First-principles data

HSE06 run on GdVO4 [I41/amd] finished: computed electronic band gap = 4.52 eV
r2SCAN run on MoSc5N6 [C2/m] finished: computed electronic band gap = 0.00 eV
HSE06 run on ordered Mg0.2Zn0.8Se [I-4] finished: computed electronic band gap = 2.65 eV
an optimally tuned hybrid with spin-orbit coupling run on chalcopyrite copper aluminum ditelluride finished: computed electronic band gap = 2.15 eV [expt.: band gap 2.06 eV (approximate)]